r²SCAN+SOC predicts that a (100)-oriented tetragonal Hf3Si2 surface [P4/mbm] (17.4 Å thick) (remark: doubtful: it includes the strain energy of another functional's geometry) has a surface energy of 2.49 J m-2. HISS gives monoclinic vanadium sesquioxide [C2/m] a density of electronic states g(E) within roughly 0.2 eV on either side of the Fermi level of 0.167 states/eV per atom. HSE gives monoclinic ZrTaO4 [P21/c] a calculated band gap of 0.00 eV. r²SCAN+SOC gives a (110)-oriented cubic Ir2ZnAl surface [Fm-3m] (12.7 Å thick) an E_vac − EF of 5.01 eV. GGA-PBEsol gives neutral Y on the Pt site (Y_Pt) (12-fold site) in tetragonal YPt3P [I4mm] (simulation box of 25 atoms) a density of electronic states g(E) within roughly 0.4 eV on either side of the Fermi level of 0.415 states/eV per atom. HSE gives a substitutional Ge impurity at the As site (Ge_As) in tetragonal BaMn2PAs [I4mm] (site fraction 1/5) a net spin magnetic moment per cell of 41.7 μ_B and a maximum site-projected spin moment of 4.008 μ_B. HSE predicts that a (10-11)-oriented trigonal RaAs2O6 surface [P-31m] (7.0 Å thick) has a calculated band gap of 5.04 eV. HSE predicts that a neutral vacant Se site (Va_Se) in orthorhombic CuAlSeTe [I212121] (32-atom host supercell, chemical potentials taken from the elemental phases) (remark: doubtful: it includes the strain energy of another functional's geometry) has a defect formation enthalpy ΔHf of 3.23 eV. GGA-PBEsol predicts that monoclinic InGeTe3 [P21/m] has an atomic volume of 29.9 Å³/atom. HSE predicts that a (11-20) film of Pt2NiAg (about 8 Å thick, with Cu for the outermost Ag) has a calculated band gap of 0.00 eV. GGA-PBEsol gives GdPd2Si3 [P6/mmm] a polycrystalline longitudinal elastic wave velocity vl of 4.953 km s⁻¹, a polycrystalline shear wave velocity of 2.271 km s⁻¹ and an elastic-constant Debye temperature TD of 301.4 K. r²SCAN+SOC predicts that the neutral In self-interstitial (In_i) in orthorhombic SrLa5In6 [Immm] (simulation box of 24 atoms) has a density of electronic states g(E) within roughly 0.4 eV on either side of the Fermi level of 0.664 states/eV per atom.